Calculated properties

* tetragonal Pb2TiSnO6 (I4mm): PBEsol CBM effective mass 0.32 mₑ
* monoclinic Mg2HgZn3S6 (Cm), neutral missing sulfur atom (next to 1 Hg, 2 Mg and 1 Zn), 36-atom cell: HSE06 mean radial shift ⟨Δr⟩ of the defect's first neighbours (negative if inward) -0.179 Å, largest atomic shift in the host crystal 1.163 Å
* orthorhombic Fe2Pd3Ni3 (Pmmm), zinc atom occupying a nickel lattice site (site 2 of 3), 1 in 12: PBEsol (remark: doubtful) M_tot per cell 35.84 μ_B
* bcc vanadium metal, zinc substitutional, 1 in 32: r²SCAN lattice parameter a 2.983 Å, mean dopant–neighbour distance over the 8 closest atoms 2.640 Å, ΔV/V (per-atom volumes) 0.056 %
* MoPd4 (R-3m), neutral Pd vacancy (next to 12 Pd), 35-atom cell: r²SCAN mean radial shift ⟨Δr⟩ of the defect's first neighbours (negative if inward) -0.029 Å, largest atomic shift in the host crystal 0.040 Å
* L10 VRh, niobium atom occupying a rhodium lattice site, 1 in 16: r²SCAN lattice parameter a 2.736 Å, cell length c 3.633 Å, mean dopant–neighbour distance over the 12 closest atoms 2.777 Å, ΔV/V (per-atom volumes) 1.501 %
* tetragonal Co2PtPd (P4/nmm), (100)-oriented surface, 5.3 Å film: HSE06 theoretical energy gap 0.00 eV
* molybdenum (Mo), (001)-oriented slab, about 8 Å thick, with Nb for the outermost Mo: PBEsol work function φ 3.91 eV
* orthorhombic MgSnO2 (Ama2), (100)-oriented surface, 14.5 Å film: HISS theoretical minimum direct band gap 3.395 eV
* cubic WIr3 (Pm-3m), molybdenum atom occupying a tungsten lattice site, 1 in 8: r²SCAN DOS within ~0.4 eV of E_F 0.731 states/eV per atom
* orthorhombic CaMg2MnSe4 (Fmmm), neutral missing manganese atom, 32-atom cell: HSE06 theoretical maximum bandgap in the neighbourhood of the Fermi energy 1.312 eV, theoretical electronic gap between occupied and empty levels 0.197 eV, M_tot per cell 3 μ_B, largest atomic spin magnetic moment 4.521 μ_B
* trigonal Pd2In3 (P-3m1), manganese atom occupying a palladium lattice site, 1 in 12: MACE-MPA-0 (machine-learned potential) substitution energy E_sub 1.63 eV
* trigonal MgCd2Se3 (P-3m1), (10-10)-oriented surface, 13.7 Å film: LDA ionization energy 5.88 eV
* monoclinic Ni2Pd2Au3In2 (Cm): AM05 (remark: doubtful: it includes the strain energy of another functional's geometry) mixing enthalpy with respect to C2/m Pd4Au3In2 and C2/m Ni4Au3In2 21.79 meV/atom
* monoclinic Mg5La2Y (C2/m): PBEsol DOS within ~0.4 eV of E_F 0.870 states/eV per atom
* Na2CdSiSe4 (I-4), (100) surface, 13.4 Å film: HSE06 ionization energy 6.25 eV